Computed values

With r²SCAN, we obtain for a (100)-oriented Al3Cu8 surface (No. 12) (slab thickness = 8.0 Å) (remark: doubtful) a density of states within about 0.2 eV of the Fermi energy of 0.337 states/eV per atom.

With HSE, we obtain for a (100)-oriented CrMoNb6 surface (No. 139) (slab thickness = 11.3 Å) (remark: doubtful: the cells may be in different spin or electronic states, so their differences needn't come from the stated change) a density of states within about 0.2 eV of the Fermi energy of 0.821 states/eV per atom.

With HSE, we obtain for a (001)-oriented Mo11V surface (No. 71) (slab thickness = 6.6 Å) a density of states within about 0.2 eV of the Fermi energy of 0.690 states/eV per atom.

With r2SCAN+D3(BJ)-ATM, we obtain for a (010)-oriented Hf6C5O surface (No. 12) (slab thickness = 4.9 Å) a density of states within about 0.2 eV of the Fermi energy of 0.602 states/eV per atom.

Calculations on a (001)-oriented Co2Fe3 surface (No. 139) (slab thickness = 14.1 Å) with GGA-PBEsol yield a density of states within about 0.2 eV of the Fermi energy of 0.908 states/eV per atom, a spin polarization near EF of -63.82 % and a maximum local spin moment of 2.878 μB.

Calculations on Ga2Zn3Ag2 (No. 12) with GAM yield a density of states within about 0.2 eV of the Fermi energy of 0.294 states/eV per atom.

With HSE, we obtain for CuAg3 (No. 129) a density of states within about 0.2 eV of the Fermi energy of 0.227 states/eV per atom.

Calculations on a (100) film of LaAu3Al3 (about 9 Å thick (on the ordered crystal's own axes)) with r²SCAN yield a density of states within about 0.2 eV of the Fermi energy of 0.439 states/eV per atom.

With r2SCAN+SOC, we obtain for the (100) surface of CuGe2As3 (Imm2) (7.9 Å film) a density of states within about 0.2 eV of the Fermi energy of 0.181 states/eV per atom.

Calculations on a (001)-oriented HfY2N3 surface (No. 139) (slab thickness = 14.1 Å) with GGA-PBEsol yield a density of states within about 0.2 eV of the Fermi energy of 0.273 states/eV per atom.

Calculations on a (001)-oriented film of PtNi (thickness ≈ 8 Å, Co substituted for the outermost Ni) with GAM yield a density of states within about 0.2 eV of the Fermi energy of 1.534 states/eV per atom, a spin polarization near EF of -80.01 % and a maximum local spin moment of 2.151 μB.

Calculations on a (100)-oriented Ni2SrSi2N surface (No. 139) (slab thickness = 5.7 Å) with vdW-DF2 yield a density of states within about 0.2 eV of the Fermi energy of 0.454 states/eV per atom.